Simulation summary

baddeleyite-type HfO2, F substitutional on O (F_O), charge 0, spin 1/2, on the O site with 3 Hf at a mean 2.08 Å, about C1 symmetry, nucleus: O with 4 Hf at 2.12 to 2.28 Å, 2.13 Å from the atom with the most spin by HSE06 -> isotropic ¹⁷O hyperfine coupling a -4.12 MHz, axial ¹⁷O hyperfine coupling b (A∥ = a + 2b) -7.12 MHz, quadrupole coupling eQVzz/h of ¹⁷O 0.41 MHz, field-gradient asymmetry η 0.53, net spin on the atom (in its Voronoi cell) 0.089 electrons, net p spin on the atom (in its PAW sphere) 0.022 electrons
HfZrO4 in Pc, Cu substitutional on Hf (Cu_Hf), polar orthorhombic phase, Hf and Zr in alternate (001) planes, charge +1, spin 2, about C1 symmetry, nucleus: O with 1 Cu at 2.04 Å, 1 Zr at 2.38 Å and 1 Hf at 2.39 Å, 2.04 Å from the atom with the most spin, mean of 2 alike by r2SCAN on HSE06 geometries (remark: this charge is never the stable one; a lower, rearranged state exists; in a test radical the isotropic part was over 25% off the all-electron value) -> isotropic ¹⁷O hyperfine coupling a -35.7 MHz, axial ¹⁷O hyperfine coupling b (A∥ = a + 2b) -27.0 MHz
corundum (Al2O3), Fe substitutional on Al (Fe_Al), charge +2, spin 3/2, about C3 symmetry, nucleus: O with 3 Al at 1.90 to 2.03 Å and 1 Fe at 1.91 Å, 1.91 Å from the atom with the most spin, mean of 3 alike by r2SCAN on HSE06 geometries (remark: in a test radical the isotropic part was over 25% off the all-electron value) -> isotropic ¹⁷O hyperfine coupling a -2.00 MHz, axial ¹⁷O hyperfine coupling b (A∥ = a + 2b) 3.06 MHz
hexagonal La2O3, interstitial H (H_i), charge 0, spin 1/2, about D3d symmetry, nucleus: O with 6 La at 2.72 to 2.74 Å and 1 H at 3.05 Å, 3.05 Å from the atom with the most spin, mean of 2 alike by DD-PBE0 on HSE06 geometries (remark: this charge is never the stable one) -> isotropic ¹⁷O hyperfine coupling a -1.41 MHz, axial ¹⁷O hyperfine coupling b (A∥ = a + 2b) -1.69 MHz, quadrupole coupling eQVzz/h of ¹⁷O 0.52 MHz, net spin on the atom (in its Voronoi cell) 0.009 electrons
alpha-quartz SiO2 in P3221, C on O's site next to Sn on Si's site, charge -1, spin 1/2, about C1 symmetry, nucleus: O with 2 Si at 1.59 to 1.62 Å, 2.76 Å from the atom with the most spin by PBEsol on HSE06 geometries -> isotropic ¹⁷O hyperfine coupling a -4.67 MHz, axial ¹⁷O hyperfine coupling b (A∥ = a + 2b) -1.52 MHz, quadrupole coupling eQVzz/h of ¹⁷O -4.80 MHz, net spin on the atom (in its Voronoi cell) 0.009 electrons
InGaZnO4 in P2/m, Mg–Zn complex (Mg_Zn–Zn_Ga), Ga and Zn ordered in rows, charge 0, spin 1/2, about C1 symmetry, nucleus: O with 1 Ga at 1.94 Å, 1 Mg at 2.04 Å and 1 Zn at 2.08 Å, with the most spin by DD-PBE0 on HSE06 geometries -> isotropic ¹⁷O hyperfine coupling a -50.2 MHz, axial ¹⁷O hyperfine coupling b (A∥ = a + 2b) -120 MHz, quadrupole coupling eQVzz/h of ¹⁷O -12.8 MHz, net spin on the atom (in its Voronoi cell) 0.785 electrons
zincite (ZnO), Cu–N complex (Cu_Zn–N_O), charge 0, spin 1, about C1 symmetry, nucleus: O with 4 Zn at 1.96 to 1.99 Å, 3.72 Å from the atom with the most spin by r2SCAN on HSE06 geometries (remark: in a test radical the isotropic part was over 25% off the all-electron value) -> isotropic ¹⁷O hyperfine coupling a -2.34 MHz, axial ¹⁷O hyperfine coupling b (A∥ = a + 2b) -2.22 MHz
monoclinic ZrO2, vacancy–vacancy complex (V_O–V_O), charge +1, spin 1/2, on the O site with 4 Zr at a mean 2.21 Å and the O site with 3 Zr at a mean 2.09 Å, about C1 symmetry, nucleus: O with 4 Zr at 2.12 to 2.34 Å, 4.43 Å from the atom with the most spin by DD-PBE0 on HSE06 geometries -> isotropic ¹⁷O hyperfine coupling a -6.90 MHz, axial ¹⁷O hyperfine coupling b (A∥ = a + 2b) -4.16 MHz, quadrupole coupling eQVzz/h of ¹⁷O 0.53 MHz, net spin on the atom (in its Voronoi cell) 0.066 electrons
bixbyite In2O3 in Ia-3, Sn–vacancy complex (Sn_In–V_In), charge -1, spin 1/2, on the In site with 6 O at a mean 2.18 Å and the In site with 6 O at a mean 2.19 Å, about C1 symmetry, nucleus: O with 3 In at 2.20 to 2.28 Å, with the most spin by PBEsol on HSE06 geometries (remark: this charge is never the stable one) -> isotropic ¹⁷O hyperfine coupling a -24.8 MHz, axial ¹⁷O hyperfine coupling b (A∥ = a + 2b) -84.1 MHz, quadrupole coupling eQVzz/h of ¹⁷O -7.82 MHz, net spin on the atom (in its Voronoi cell) 0.584 electrons
4H-SiC in P63mc, B–O complex (B_C–O_i), 4H polytype, charge 0, spin 1/2, on the hexagonal site of C, about Cs symmetry, nucleus: O with 1 B at 1.40 Å and 2 Si at 1.63 to 1.85 Å, part of the defect, 1.4 Å from the atom with the most spin by PBEsol on HSE06 geometries (remark: this charge is never the stable one) -> isotropic ¹⁷O hyperfine coupling a -44.5 MHz, axial ¹⁷O hyperfine coupling b (A∥ = a + 2b) -13.7 MHz, quadrupole coupling eQVzz/h of ¹⁷O 5.29 MHz, net spin on the atom (in its Voronoi cell) 0.087 electrons
rutile GeO2, Ge vacancy (V_Ge), charge -3, spin 1/2, about C1 symmetry, nucleus: O with 2 Ge at 1.77 to 1.78 Å, 2.79 Å from the atom with the most spin by DD-PBE0 on HSE06 geometries -> isotropic ¹⁷O hyperfine coupling a -7.84 MHz, axial ¹⁷O hyperfine coupling b (A∥ = a + 2b) -3.42 MHz, net spin on the atom (in its Voronoi cell) 0.018 electrons